We ran harmonic transition-state theory on rev-vdW-DF2 on the reaction Ta(CH3O)2(NH3)* → Ta(CH3O)2(NH2)* + H* on N-terminated ε-TaN(10-11) (remark: this method missed its lab check on barriers) and found that its log10(k_1/s⁻¹), forward step, T = 200 °C is 7.3, its log10(k_1/s⁻¹), forward step, T = 300 °C is 8.2, its log10(k_1/s⁻¹), forward step, T = 400 °C is 8.9 and its log₁₀(k_−1/s⁻¹), reverse step, per site with θ = 1 for each reacting adsorbate, T = 300 °C is -4.2.

When the reaction MoH2Cp2* → MoHCp2* + H* on Mo(110) precovered with 4.6 H per nm² (surface cell area 1.75 nm²) is calculated with harmonic transition-state theory on rev-vdW-DF2 (remark: this method missed its lab check on clean surfaces' barriers; an adsorbate's ring lies on the surface, and has nearly left its metal; may be too fast, as any rise to the separated fragments isn't counted), the log10(k_1/s⁻¹), forward step, T = 200 °C is 12.2, the log10(k_1/s⁻¹), forward step, T = 300 °C is 12.4 and the log10(k_1/s⁻¹), forward step, T = 400 °C is 12.5.

We ran harmonic transition-state theory on optB88-vdW//rev-vdW-DF2 on the reaction Ti(N(CH3)2)2Cl2* → Ti(N(CH3)2)Cl2* + N(CH3)2* on Si-terminated C54-TiSi2(111) precovered with 17.6 Ti per nm² (1.36 nm² cell) (remark: the same calculation in rev-vdW-DF2 missed its lab check on clean surfaces' barriers; the program warned about an electronic state; an adsorbed state may be short-lived; it may split as it lands; may be too fast, as any rise to the separated fragments isn't counted) and found that its log10(k_1/s⁻¹), forward step, T = 200 °C is 10.6, its log10(k_1/s⁻¹), forward step, T = 300 °C is 11.1 and its log10(k_1/s⁻¹), forward step, T = 400 °C is 11.4.

We ran harmonic transition-state theory on rev-vdW-DF2 on the surface reaction SiClCH3(a) → CH3(a) + SiCl(a) on NiSi(010) terminated by both Ni and Si atoms (cell with b < a < c) (remark: this method missed its lab check on barriers) and found that its log10(k_1/s⁻¹), forward step, T = 200 °C is 5.0, its log10(k_1/s⁻¹), forward step, T = 300 °C is 6.3, its log10(k_1/s⁻¹), forward step, T = 400 °C is 7.3 and its log₁₀(k_−1/s⁻¹), reverse step, per site with θ = 1 for each reacting adsorbate, T = 300 °C is 3.9.

When the reaction Ru(dmbd)(CO)3* → Ru(CH3C(CH)C(CH2)CH3)(CO)3* + H* on Ru(10-15) precovered with 11.8 H per nm² (1.69 nm² cell, dmbd: 2,3-dimethylbutadiene) is calculated with harmonic transition-state theory on optB88-vdW//rev-vdW-DF2 (remark: the same calculation in rev-vdW-DF2 missed its lab check on clean surfaces' barriers; an adsorbed state may be short-lived; it may split as it lands; may be too fast, as any rise to the separated fragments isn't counted), the log10(k_1/s⁻¹), forward step, T = 200 °C is 3.4, the log10(k_1/s⁻¹), forward step, T = 300 °C is 4.9 and the log10(k_1/s⁻¹), forward step, T = 400 °C is 6.0.

When the reaction Sc(N(CH3)2)3* → Sc(CH3NCH2)(N(CH3)2)2* + H* on Sc/Si-terminated ScSi(010) (axes c < a < b) is calculated with harmonic transition-state theory on r2SCAN+rVV10//rev-vdW-DF2 (remark: the same calculation in rev-vdW-DF2 missed its lab check on barriers; the barrier may be too low, as DFT didn't follow the whole path), the log10(k_1/s⁻¹), forward step, T = 200 °C is 5.4, the log10(k_1/s⁻¹), forward step, T = 300 °C is 6.6, the log10(k_1/s⁻¹), forward step, T = 400 °C is 7.5, the log₁₀(k_−1/s⁻¹), reverse step, per site with θ = 1 for each reacting adsorbate, T = 300 °C is 0.1 and the log10 γ at 300 °C, γ = reaction probability per gas-surface collision is 0.0.

When CH3CH2CH2CH2(a) → CH3CH2CH2CH(a) + H(a) on RuAl(110)-Al/Ru is calculated with harmonic transition-state theory on optB88-vdW//rev-vdW-DF2 (remark: the same calculation in rev-vdW-DF2 missed its lab check on barriers), the log10(k_1/s⁻¹), forward step, T = 200 °C is 11.3, the log10(k_1/s⁻¹), forward step, T = 300 °C is 11.6, the log10(k_1/s⁻¹), forward step, T = 400 °C is 11.8 and the log₁₀(k_−1/s⁻¹), reverse step, per site with θ = 1 for each reacting adsorbate, T = 300 °C is 8.6.

When the Ir(acac)(CO)2* → Ir(acac)(CO)* + CO* step on iridium (211) bearing 5.5 H per nm² (1.82 nm² cell, acac: acetylacetonate) is calculated with harmonic transition-state theory on rev-vdW-DF2 (remark: this method missed its lab check on clean surfaces' barriers; an adsorbed state may be short-lived; may be too fast, as any rise to the separated fragments isn't counted), the log10(k_1/s⁻¹), forward step, T = 200 °C is 12.6, the log10(k_1/s⁻¹), forward step, T = 300 °C is 12.6 and the log10(k_1/s⁻¹), forward step, T = 400 °C is 12.6.

We ran harmonic transition-state theory on optB88-vdW//rev-vdW-DF2 on the elementary step MoO2Cl2* → MoO2Cl* + Cl* on the Si termination of Mo3Si(110) at 11.8 nm⁻² O precoverage (surface cell area 1.35 nm²) (remark: the same calculation in rev-vdW-DF2 missed its lab check on clean surfaces' barriers; the surface itself rearranges; the layer rearranges into a higher form than its reference, and a lower one may exist; it may split as it lands; the layer has a lower arrangement that the search missed) and found that its log10(k_1/s⁻¹), forward step, T = 200 °C is 6.7, its log10(k_1/s⁻¹), forward step, T = 300 °C is 7.7 and its log10(k_1/s⁻¹), forward step, T = 400 °C is 8.3.

When the reaction Ni(tmeda)Cl2* + Al(CH3)2Cl* → Ni(tmeda)Cl* + Al(CH3)2Cl2* on Al-terminated Ni2Al3(10-11) (tmeda: tetramethylethylenediamine) is calculated with harmonic transition-state theory on optB88-vdW//rev-vdW-DF2 (remark: the same calculation in rev-vdW-DF2 missed its lab check on barriers; only an estimate, as no saddle converged; further bonds break past the saddle), the log10 of the forward rate coefficient in s⁻¹ per surface site at 200 °C, for unit coverages of the reactants is 8.6, the log10 of the forward rate coefficient in s⁻¹ per surface site at 300 °C, for unit coverages of the reactants is 9.3, the log10 of the forward rate coefficient in s⁻¹ per surface site at 400 °C, for unit coverages of the reactants is 9.8 and the log₁₀(k_−1/s⁻¹), reverse step, per site with θ = 1 for each reacting adsorbate, T = 300 °C is 5.6.

When H transfer from EtCp* to the Rh(100) surface to form cyclo[C(CHCH3)CHCHCHCH]* and H* is calculated with harmonic transition-state theory on RPBE//rev-vdW-DF2, the log10(k_1/s⁻¹), forward step, T = 200 °C is 8.5, the log10(k_1/s⁻¹), forward step, T = 300 °C is 9.2, the log10(k_1/s⁻¹), forward step, T = 400 °C is 9.7 and the log₁₀(k_−1/s⁻¹), reverse step, per site with θ = 1 for each reacting adsorbate, T = 300 °C is 7.2.

We ran harmonic transition-state theory on rev-vdW-DF2 on the step Al(C2H5)I* → AlI* + C2H5* on the θ phase of CuAl2, (101) facet, Al/Cu-terminated (remark: this method missed its lab check on barriers) and found that its log10(k_1/s⁻¹), forward step, T = 200 °C is 4.0, its log10(k_1/s⁻¹), forward step, T = 300 °C is 5.4, its log10(k_1/s⁻¹), forward step, T = 400 °C is 6.4 and its log₁₀(k_−1/s⁻¹), reverse step, per site with θ = 1 for each reacting adsorbate, T = 300 °C is 6.7.

When the Hf(NH2)F2 + H → Hf(NH2)F + HF reaction with all species adsorbed on Hf/N-terminated HfN(100) is calculated with harmonic transition-state theory on rev-vdW-DF2 (remark: this method missed its lab check on barriers; freeing the products takes more than this barrier; only an estimate, as no saddle converged; a reactant or product has no intact minimum), the log10 of the forward rate coefficient in s⁻¹ per surface site at 200 °C, for unit coverages of the reactants is -15.3, the log10 of the forward rate coefficient in s⁻¹ per surface site at 300 °C, for unit coverages of the reactants is -10.4 and the log10 of the forward rate coefficient in s⁻¹ per surface site at 400 °C, for unit coverages of the reactants is -7.0.

We ran harmonic transition-state theory on RPBE//rev-vdW-DF2 on the reaction Ni(CH2CHCH2)(Cp)* + H* → Ni(CH2CHCH2)* + CpH* on Ni-terminated δ-Ni2Si(100) (axes b < a < c) precovered with 7.6 H per nm² (surface cell area 1.05 nm²) (remark: the layer rearranges into a higher form than its reference, and a lower one may exist; an adsorbate's ring lies on the surface, and has nearly left its metal; the barrier may be too low, as DFT didn't follow the whole path; DFT didn't follow the whole path; may be too fast, as any rise to the separated fragments isn't counted) and found that its log10 of the forward rate coefficient in s⁻¹ per surface site at 200 °C, for unit coverages of the reactants is 7.3, its log10 of the forward rate coefficient in s⁻¹ per surface site at 300 °C, for unit coverages of the reactants is 8.2 and its log10 of the forward rate coefficient in s⁻¹ per surface site at 400 °C, for unit coverages of the reactants is 8.9.

When AlI4* → AlI3* + I* on D0₂₃-ZrAl3(110), Al-terminated is calculated with harmonic transition-state theory on RPBE//rev-vdW-DF2 (remark: no saddle, as the path falls straight to the products), the log10(k_1/s⁻¹), forward step, T = 200 °C is 8.5, the log10(k_1/s⁻¹), forward step, T = 300 °C is 9.2, the log10(k_1/s⁻¹), forward step, T = 400 °C is 9.7 and the log₁₀(k_−1/s⁻¹), reverse step, per site with θ = 1 for each reacting adsorbate, T = 300 °C is -1.0.

We ran harmonic transition-state theory on RPBE//rev-vdW-DF2 on the step NbBr5* + H* → NbBr4* + HBr* on Si-terminated NbSi2(10-12) at a pre-existing H coverage of 9.8 per nm² (surface cell area 1.53 nm²) (remark: the surface itself rearranges; the layer rearranges into a higher form than its reference, and a lower one may exist; it may split as it lands; the barrier may be too high, as the path starts above the reactants' lowest state; the saddle has no imaginary mode on a rigid slab; may be too fast, as any rise to the separated fragments isn't counted) and found that its log10 of the forward rate coefficient in s⁻¹ per surface site at 200 °C, for unit coverages of the reactants is -2.6, its log10 of the forward rate coefficient in s⁻¹ per surface site at 300 °C, for unit coverages of the reactants is 0.4 and its log10 of the forward rate coefficient in s⁻¹ per surface site at 400 °C, for unit coverages of the reactants is 2.5.

When the reaction Co(tmeda)Cl2* → CoCl2* + tmeda* on Si-terminated CoSi2(111) (tmeda: tetramethylethylenediamine) is calculated with harmonic transition-state theory on RPBE//rev-vdW-DF2, the log10(k_1/s⁻¹), forward step, T = 200 °C is 8.5, the log10(k_1/s⁻¹), forward step, T = 300 °C is 9.4, the log10(k_1/s⁻¹), forward step, T = 400 °C is 10.0 and the log10 γ at 300 °C, γ = reaction probability per gas-surface collision is -7.9.

We ran harmonic transition-state theory on rev-vdW-DF2 on the surface reaction CH3NH2* → CH3NH* + H* over η2-CuAl(001) (Al/Cu termination, b < c < a setting) (remark: this method missed its lab check on barriers) and found that its log10(k_1/s⁻¹), forward step, T = 200 °C is 4.6, its log10(k_1/s⁻¹), forward step, T = 300 °C is 6.1, its log10(k_1/s⁻¹), forward step, T = 400 °C is 7.1, its log₁₀(k_−1/s⁻¹), reverse step, per site with θ = 1 for each reacting adsorbate, T = 300 °C is 3.4 and its log10 γ at 300 °C, γ = reaction probability per gas-surface collision is -0.1.

We ran harmonic transition-state theory on r2SCAN+rVV10//rev-vdW-DF2 on the bond scission of adsorbed PtF3 that gives PtF2* and F* on platinum (111) (remark: the same calculation in rev-vdW-DF2 missed its lab check on barriers) and found that its log10(k_1/s⁻¹), forward step, T = 200 °C is 3.6, its log10(k_1/s⁻¹), forward step, T = 300 °C is 5.2, its log10(k_1/s⁻¹), forward step, T = 400 °C is 6.3 and its log₁₀(k_−1/s⁻¹), reverse step, per site with θ = 1 for each reacting adsorbate, T = 300 °C is 7.1.

When the reaction CH3CH2O* → CH3CHO* + H* on Ni(111) is calculated with harmonic transition-state theory on r2SCAN+rVV10//rev-vdW-DF2 (remark: the same calculation in rev-vdW-DF2 missed its lab check on barriers), the log10(k_1/s⁻¹), forward step, T = 200 °C is 4.4, the log10(k_1/s⁻¹), forward step, T = 300 °C is 5.9, the log10(k_1/s⁻¹), forward step, T = 400 °C is 7.0 and the log₁₀(k_−1/s⁻¹), reverse step, per site with θ = 1 for each reacting adsorbate, T = 300 °C is 8.1.

We ran harmonic transition-state theory on optB88-vdW//rev-vdW-DF2 on the reaction SiCl2N(CH3)2* → SiClN(CH3)2* + Cl* on Mo/Si-terminated tetragonal MoSi2(110) (remark: the same calculation in rev-vdW-DF2 missed its lab check on barriers; no saddle was found on the path) and found that its log10(k_1/s⁻¹), forward step, T = 200 °C is 13.0, its log10(k_1/s⁻¹), forward step, T = 300 °C is 13.1, its log10(k_1/s⁻¹), forward step, T = 400 °C is 13.1 and its log₁₀(k_−1/s⁻¹), reverse step, per site with θ = 1 for each reacting adsorbate, T = 300 °C is 10.3.

When the reaction Al(CH3CH(CH2)CH3)Cl2* → Al(CH3CH(CH2)CH3)Cl* + Cl* on Al-terminated NiAl(100) is calculated with harmonic transition-state theory on rev-vdW-DF2 (remark: this method missed its lab check on barriers), the log10(k_1/s⁻¹), forward step, T = 200 °C is 10.7, the log10(k_1/s⁻¹), forward step, T = 300 °C is 11.1, the log10(k_1/s⁻¹), forward step, T = 400 °C is 11.4, the log₁₀(k_−1/s⁻¹), reverse step, per site with θ = 1 for each reacting adsorbate, T = 300 °C is 10.9 and the log10 γ at 300 °C, γ = reaction probability per gas-surface collision is 0.0.